Crystal & Space group & Theory & Result \\
\hline
Ba2AgIn2 & C2/m & r2SCAN meta-GGA & width of the photon-energy range with hyperbolic dispersion 0.00 eV; average imaginary part of the interband relative permittivity (800–2500 nm) 30 \\
YSe3 & Cmcm & r2SCAN+rVV10 & DOS at the Fermi level 0.18 per eV per atom \\
Cr₂F₉KPb & Pnma, No. 62 & r2SCAN+U & K 3p orbital occupancy per atom 6.0; centroid of the occupied K 3p PDOS (E_VBM = 0) -11.03 eV; Pb 6s orbital occupancy per atom 1.9; centroid of the occupied Pb 6s PDOS (E_VBM = 0) -5.01 eV; Pb 6p orbital occupancy per atom 0.6; centroid of the occupied Pb 6p PDOS (E_VBM = 0) -4.04 eV \\
Ca₃Ga₄Ge₄ & Immm, No. 71 & r2SCAN meta-GGA & spectral reflectance R(λ) at 450 nm 59 %; spectral reflectance R(λ) at 550 nm 62 %; spectral reflectance R(λ) at 633 nm 62 %; spectral reflectance R(λ) at 650 nm 62 % \\
Li₂O₆TiV₂ & P1̄, No. 2 & r2SCAN+U & magnetic moment per atom 0.00 μ_B/atom \\
NiNb4Se8 & P63/mmc & r2SCAN meta-GGA & theoretical electronic band gap 0.00 eV \\
CdZnF4 & I41/a & r2SCAN shifted to the HSE06 gap & ordinary refractive index at 589 nm 1.56; n (E ∥ c, λ = 589 nm) 1.55 \\
As₄Ca₂Ni₃Ti & P4̄m2, No. 115 & r2SCAN meta-GGA & ρλ along the worst axis 150 ×10⁻¹⁶ Ω m²; spin polarisation of the current 7 % \\